{"compound": "SrRhAs2", "space_group": "Cmcm", "method": "r2SCAN", "mean Bader atomic volume of strontium [Å³]": 18.6, "mean Bader atomic volume of rhodium [Å³]": 19.5, "mean Bader atomic volume of arsenic [Å³]": 23.6}
{"compound": "monoclinic Na2CdZn2O4", "space_group": "C2/m", "method": "r2SCAN", "mean Bader atomic volume of sodium [Å³]": 8.7, "mean Bader atomic volume of cadmium [Å³]": 14.4, "mean Bader atomic volume of zinc [Å³]": 12.8, "mean Bader atomic volume of oxygen [Å³]": 15.6}
{"compound": "tetragonal SrAuGa6", "space_group": "P4/mmm", "method": "r2SCAN", "mean Bader atomic volume of strontium [Å³]": 19.4, "mean Bader atomic volume of gold [Å³]": 23.9, "mean Bader atomic volume of gallium [Å³]": 19.6}
{"compound": "hexagonal HfTiSbAs", "space_group": "P-6m2", "method": "r2SCAN", "mean Bader atomic volume of hafnium [Å³]": 14.8, "mean Bader atomic volume of titanium [Å³]": 11.1, "mean Bader atomic volume of antimony [Å³]": 30.6, "mean Bader atomic volume of arsenic [Å³]": 25.1}